DFT results

- Mg2ScTaO6 (R3, rhombohedral), +1.5% (0001) biaxial strain, out-of-plane dimension fixed: r2SCAN+rVV10 strain energy per atom 6.624 meV per atom, half-trace of the in-plane stress tensor (compression negative) 6.292 GPa
- HfSn2S4Se2 (Cm, monoclinic), +2.4% (001) biaxial strain, out-of-plane dimension fixed: r2SCAN+D3(BJ) strain energy per atom 12.61 meV per atom, half-trace of the in-plane stress tensor (compression negative) 3.315 GPa
- Ga3AlAs3Sb (R3m, rhombohedral), strained +3.6% in shear between [0001] and [1-100]: DFT (LDA) strain energy per atom 3.399 meV per atom, σ_shear 1.293 GPa
- BaHfP2O8 (C2/m), -0.75% uniaxial strain along [001]: DFT-PBEsol strain energy per atom 0.235 meV per atom, uniaxial stress (tension positive) -0.692 GPa
- alpha-dibismuth tritelluride, +1.5% [11-20] uniaxial strain: SevenNet-l3i5+D3(BJ) (machine-learned potential) strain energy per atom 0.752 meV per atom, uniaxial stress (tension positive) 0.478 GPa
- zinc-blende gallium mononitride, -1.5% [111] uniaxial strain: GFN1-xTB (tight binding) strain energy per atom 1.559 meV per atom, uniaxial stress (tension positive) -2.578 GPa
- open-framework Si (Si24) (Cmcm), +1.12% shear strain between [010] and [001]: DFT (r2SCAN) strain energy per atom 0.312 meV per atom, σ_shear 0.411 GPa
- Ca2SnSe2S (Imm2), +2.25% biaxial strain in the (001) plane, other dimensions held: MACE-MPA-0 (machine-learned potential) strain energy per atom 9.148 meV per atom, half-trace of the in-plane stress tensor (compression negative) 2.348 GPa
- RbGaH4 (F-43m, cubic), ε_biax = +1% in the (111) plane: r2SCAN+D3(BJ)-ATM strain energy per atom 0.215 meV per atom, half-trace of the in-plane stress tensor (compression negative) 0.196 GPa
- rhombohedral lanthanum iron oxide, ε_biax = -2.4% in the (0001) plane: BEEF-vdW (remark: doubtful) strain energy per atom 11.04 meV per atom, half-trace of the in-plane stress tensor (compression negative) -6.407 GPa
- hexagonal vanadium disilicide, ε_biax = +1% in the (11-20) plane: MACE-MPA-0 (machine-learned potential) strain energy per atom 3.882 meV per atom, half-trace of the in-plane stress tensor (compression negative) 4.802 GPa
- tetragonal zirconium(IV) oxide, -1% [001] uniaxial strain: MS-B86bl strain energy per atom 1.036 meV per atom, uniaxial stress (tension positive) -2.443 GPa
- inverse perovskite Sr3SnO, +1.6% [001] uniaxial strain: hybrid DFT (HSE06) strain energy per atom 1.943 meV per atom, uniaxial stress (tension positive) 1.480 GPa
- Co2PtNiAlSi (I212121, orthorhombic), ε_biax = -1.5% in the (100) plane: PET-OMAD-S (machine-learned potential) strain energy per atom 4.604 meV per atom, half-trace of the in-plane stress tensor (compression negative) -3.752 GPa
- Sc2InN3 (Immm, orthorhombic), +2% [100] uniaxial strain: PET-OMAD-S (machine-learned potential) strain energy per atom 4.643 meV per atom, uniaxial stress (tension positive) 6.342 GPa
- Pt3Au6ZnHg2 (Cmm2, orthorhombic), ε_biax = -2% in the (100) plane: DFT-PBEsol (remark: doubtful) strain energy per atom 4.949 meV per atom
- MgZnSe2 (P-4m2, tetragonal), strained +2.25% in shear between [100] and [001]: DFT-PBEsol strain energy per atom 1.003 meV per atom, σ_shear 0.596 GPa
- InGa4P3Sb2 (R3m, rhombohedral), ε_biax = +3% in the (0001) plane: DFT (r2SCAN) strain energy per atom 19.00 meV per atom, half-trace of the in-plane stress tensor (compression negative) 3.897 GPa
- aluminum orthoarsenate (AlAsO4) (P3121, trigonal), ε_biax = +0.75% in the (0001) plane: PET-OMat-S (machine-learned potential) strain energy per atom 0.312 meV per atom, half-trace of the in-plane stress tensor (compression negative) 0.457 GPa
- Cd2Zn4SeS5 (P1, triclinic), +1% [001] uniaxial strain: SevenNet-l3i5+D3(BJ) (machine-learned potential) strain energy per atom 0.418 meV per atom, uniaxial stress (tension positive) 0.618 GPa
- zirconium(IV) selenide (ZrSe2) (R-3m, rhombohedral), +1.5% (0001) biaxial strain, out-of-plane dimension fixed: BEEF-vdW strain energy per atom 4.305 meV per atom, half-trace of the in-plane stress tensor (compression negative) 1.599 GPa
- MgZnS2 (P3m1, trigonal), +2% [1-100] uniaxial strain: DFT-PBEsol strain energy per atom 1.764 meV per atom, uniaxial stress (tension positive) 1.371 GPa
- silver tantalate (AgTaO3) (C2/m, monoclinic), ε_biax = +0.8% in the (010) plane: DFT-PBEsol strain energy per atom 0.995 meV per atom, half-trace of the in-plane stress tensor (compression negative) 1.380 GPa
- In3GaP2Sb2 (C2, monoclinic), ε_biax = +3% in the (100) plane: DFT (r2SCAN) strain energy per atom 12.45 meV per atom, half-trace of the in-plane stress tensor (compression negative) 2.256 GPa
- double perovskite strontium aluminum niobate, ε_biax = +1% in the (111) plane: PET-OMAD-S (machine-learned potential) strain energy per atom 2.583 meV per atom, half-trace of the in-plane stress tensor (compression negative) 3.494 GPa
- Sn6Si3Ge (R3m, rhombohedral), -0.5% [11-20] uniaxial strain: DFT (r2SCAN) strain energy per atom 0.120 meV per atom, uniaxial stress (tension positive) -0.335 GPa
- Ba2LaTaO6 (R-3, rhombohedral), ε_biax = -1% in the (0001) plane: r2SCAN+D3(BJ)-ATM strain energy per atom 2.292 meV per atom, half-trace of the in-plane stress tensor (compression negative) -2.264 GPa
- Ba2AuSb (Fm-3m), +3% biaxial strain in the (001) plane: DFT-PBEsol strain energy per atom 13.43 meV per atom, half-trace of the in-plane stress tensor (compression negative) 2.175 GPa
- Hf2Zr2S3Se5 (P3m1, trigonal), ε_biax = +1.5% in the (0001) plane: r2SCAN+D3(BJ) strain energy per atom 5.100 meV per atom, half-trace of the in-plane stress tensor (compression negative) 2.186 GPa
- 2H-WS2 (P63/mmc), +2.25% uniaxial strain along [11-20]: PET-OMat-S+D3(BJ) (machine-learned potential) strain energy per atom 5.837 meV per atom, uniaxial stress (tension positive) 4.601 GPa
- Ga2AlN2P (Imm2, orthorhombic), ε_biax = +2.4% in the (001) plane: PET-MAD-S 1.6 (machine-learned potential) strain energy per atom 9.070 meV per atom, half-trace of the in-plane stress tensor (compression negative) 4.233 GPa
- CuSi2P3 (Imm2, orthorhombic), -3% (100) biaxial strain, out-of-plane dimension fixed: mBEEF strain energy per atom 28.04 meV per atom, half-trace of the in-plane stress tensor (compression negative) -8.983 GPa